First-principles data

formula	space group	theory	remark	min. optical phonon freq. at Γ (imag. as negative) [1/cm]
Ag2PAs2Br	Pmn21	PET-OMat-S (machine-learned potential)	-	24.50
Cs1 Er1 Se4	P4/nbm, #125	MACE-MPA-0 (machine-learned potential)	not the ground state	39.93
Pt2GeSi	Pmma	PET-MAD-S 1.6 (machine-learned potential)	-	44.01
Sb1 Se4 V1	Imma, #74	SevenNet-l3i5 (machine-learned potential)	-	-112.1